Calculated properties

1. copper zinc scandium oxide CuZnScO3 (R3m): HSE06 calculated lowest direct bandgap 3.91 eV
2. potassium chromium telluride KCr2Te4 (P21/m): r2SCAN+rVV10 volume 31.4 Å³ per atom
3. Al12K3O4N10 (I-4m2): r2SCAN+rVV10 D_calc 3.06 g cm⁻³, energy relative to competing phases 96 meV/atom, cohesive energy of the solid 5.54 eV/atom, DOS at the Fermi level 0.03 per eV per atom
4. GaClF2 (P-1): HSE06+D3 ΔH_f -2.27 eV/atom
5. nickel monoboride (P42/nmc): r2SCAN magnetic moment 0.00 μB/atom
6. ε-indium(III) sulfide: DD-r2SCANH with spin-orbit coupling bandgap difference (lowest direct − fundamental, DD-r2SCANH) 0.23 eV
7. CdIn2GeN4 (P-42m): r2SCAN+rVV10 bulk modulus K 154 GPa
8. SrZn12 intermetallic (Fm-3c), (110) facet: r2SCAN work function 3.67 eV
9. lanthanum copper antimonide La3Cu3Sb4 (I-43d): the study of doping limits (r2SCAN, against HSE06's band edges) p-type doping limit above the VBM -0.55 eV, n-type pinning energy below the CBM 0.06 eV
10. Th2Y5Ce2NaN10 (P3m1), compare: mixture: LDA DFT-LDA atomic volume 14.96 Å³ per atom, LDA formation energy -1.756 eV/atom, largest atomic magnetic moment in the local density approximation 0.07 Bohr magnetons
11. LiZn10GaGe8Se16S12 (C2): r2SCAN+rVV10 ΔH_f -0.61 eV/atom
12. K3SbO4 (P2/c): HSE06 calculated lowest direct bandgap 3.85 eV